Calculated properties

compound & theory & preferred charge state when the Fermi level lies at the middle of the band gap [e] & stable charge state, max. [e] & lower end of the range of stable charges [e] \\
\hline
In adatom on a freestanding 2H-WSe$_{2}$ monolayer & HSE06 & 1 & 1 & 0.00 \\